1. Bi2Sb4Se3Te6 in Cm, sheet, 2 layers: r2SCAN+D3(BJ)-ATM direction-averaged hole mass m<sub>h</sub> (harmonic mean) 0.457 m₀
2. Cd1 In4 P4 Se1 in No. 160: mBEEF direction-averaged hole mass m<sub>h</sub> (harmonic mean) 0.211 m₀
3. ordered Hf<sub>2</sub>Ni<sub>2</sub>AlSb<sub>0.5</sub>As<sub>0.5</sub> in No. 82: DFT-PBEsol direction-averaged hole mass m<sub>h</sub> (harmonic mean) 0.569 m₀, isotropic shear modulus μ (Hill approximation) 83.22 GPa, modulus of elasticity (Hill average) 209.2 GPa, highest Γ-point phonon frequency of the simulation cell 331.2 cm-1, formation energy referenced to the I-42d phases of Hf<sub>2</sub>Ni<sub>2</sub>AlSb and Hf<sub>2</sub>Ni<sub>2</sub>AlAs 7.716 meV per atom, Voigt-Reuss-Hill Poisson ratio ν<sub>VRH</sub> 0.257
4. Cu1 S1 Sc1 Se1 in No. 12: r2SCAN+D3(BJ) direction-averaged hole mass m<sub>h</sub> (harmonic mean) 0.357 m₀
5. Sb1 Si1 Te3 in No. 148: rVV10 (remark: doubtful: the gap is so narrow that the bands may be inverted) direction-averaged hole mass m<sub>h</sub> (harmonic mean) 0.233 m₀
6. Ba1 Mn1 P2 S8 in No. 147: DFT-PBEsol direction-averaged hole mass m<sub>h</sub> (harmonic mean) 0.820 m₀, isotropic shear modulus μ (Hill approximation) 29.00 GPa, modulus of elasticity (Hill average) 68.74 GPa, c<sub>11</sub> 91.07 GPa, c<sub>12</sub> 16.94 GPa, c<sub>13</sub> 18.01 GPa
7. Al4 As4 Ga1 In1 Sb2 in No. 8: DFT-PBEsol direction-averaged hole mass m<sub>h</sub> (harmonic mean) 0.113 m₀, formation energy referenced to the Cm phases of InGaAl<sub>4</sub>Sb<sub>6</sub> and InGaAl<sub>4</sub>As<sub>6</sub> 24.17 meV per atom
8. Ag1 Cl3 Co1 in No. 36: DFT-PBEsol (remark: not the ground state) direction-averaged hole mass m<sub>h</sub> (harmonic mean) 2.715 m₀, largest local magnetic moment (spin contribution) 2.380 μB
9. Cl1 Fr2 H1 in No. 166: DFT-PBEsol (remark: doubtful) direction-averaged hole mass m<sub>h</sub> (harmonic mean) 2.321 m₀
10. InAlGa2P2Sb2 in P1: HLE16 direction-averaged hole mass m<sub>h</sub> (harmonic mean) 0.186 m₀
11. Mg4 O5 V1 in No. 87: DFT-r2SCAN (remark: not the ground state; doubtful) direction-averaged hole mass m<sub>h</sub> (harmonic mean) 2.736 m₀
12. Ni1 Rb2 Sb2 in No. 63: DFT-r2SCAN (remark: doubtful) direction-averaged hole mass m<sub>h</sub> (harmonic mean) 4.090 m₀
13. Ag1 In1 Mg2 S4 in No. 8: DFT-r2SCAN (remark: doubtful) direction-averaged hole mass m<sub>h</sub> (harmonic mean) 0.941 m₀
14. Tl2PtCl4Br2 in I4/mmm: r2SCAN+SOC (remark: doubtful) direction-averaged hole mass m<sub>h</sub> (harmonic mean) 1.807 m₀
15. Br6 Hg1 In1 Tl1 in No. 149: DFT (LDA) direction-averaged hole mass m<sub>h</sub> (harmonic mean) 0.799 m₀
16. ordered K<sub>0.5</sub>Na<sub>0.5</sub>HgBr<sub>3</sub> in No. 148: DFT-PBEsol (remark: doubtful) direction-averaged hole mass m<sub>h</sub> (harmonic mean) 1.594 m₀
17. Ge1 Mg1 O4 Zn1 in No. 8: LAK (remark: doubtful) direction-averaged hole mass m<sub>h</sub> (harmonic mean) 2.590 m₀
18. Li1 Rb1 Te1 in No. 129: DFT (LDA) direction-averaged hole mass m<sub>h</sub> (harmonic mean) 0.681 m₀
19. monoclinic GaTe: GLLB-SC direction-averaged hole mass m<sub>h</sub> (harmonic mean) 0.379 m₀; vs experiment: hole mass 1.34 m_e (monoclinic)
20. Ga1 In1 S3 in No. 36, nanosheet, number of layers: 1: r2SCAN+D3(BJ) direction-averaged hole mass m<sub>h</sub> (harmonic mean) 0.816 m₀
21. Cl1 Sb1 Se1 in No. 166, nanosheet, 2L: DFT (LDA) direction-averaged hole mass m<sub>h</sub> (harmonic mean) 0.959 m₀
22. Mg1 Se2 Sr1 in No. 166: DFT-PBEsol direction-averaged hole mass m<sub>h</sub> (harmonic mean) 0.353 m₀, isotropic shear modulus μ (Hill approximation) 30.32 GPa, modulus of elasticity (Hill average) 76.56 GPa, c<sub>11</sub> 89.74 GPa, c<sub>12</sub> 35.05 GPa
23. Cd2 Nb1 O7 Ta1 in No. 8: DFT-r2SCAN (remark: doubtful) direction-averaged hole mass m<sub>h</sub> (harmonic mean) 1.764 m₀
24. K3YCl6 in R-3: TM (remark: doubtful) direction-averaged hole mass m<sub>h</sub> (harmonic mean) 1.534 m₀
25. Cd1 Na2 S1 Se3 Si1 in No. 8: AM05 direction-averaged hole mass m<sub>h</sub> (harmonic mean) 0.821 m₀, formation energy referenced to the I-42m phases of Na<sub>2</sub>CdSiSe<sub>4</sub> and Na<sub>2</sub>CdSiS<sub>4</sub> 1.910 meV per atom
26. ordered W<sub>0.5</sub>Mo<sub>0.5</sub>S<sub>1.5</sub>Se<sub>0.5</sub> in No. 10, nanosheet, 2L: TM direction-averaged hole mass m<sub>h</sub> (harmonic mean) 1.616 m₀
27. Cs1 Rb1 Te3 in No. 36: DFT-PBEsol (remark: doubtful) direction-averaged hole mass m<sub>h</sub> (harmonic mean) 0.521 m₀
28. SrMg5Se5S in Cm: GLLB-SC direction-averaged hole mass m<sub>h</sub> (harmonic mean) 0.533 m₀
29. Bi2 In1 S1 Sb1 Te5 in No. 6: r2SCAN+rVV10 direction-averaged hole mass m<sub>h</sub> (harmonic mean) 0.256 m₀
30. PdN2O6 in P21/c, sheet, 2 layers: DFT (LDA) direction-averaged hole mass m<sub>h</sub> (harmonic mean) 2.956 m₀
31. Ge1 O8 Sc1 Si1 Ta1 in No. 119: DFT-PBEsol (remark: doubtful) direction-averaged hole mass m<sub>h</sub> (harmonic mean) 2.889 m₀
32. Ni2 O7 V2 in No. 15: HSEsol (remark: not the ground state; doubtful) direction-averaged hole mass m<sub>h</sub> (harmonic mean) 2.164 m₀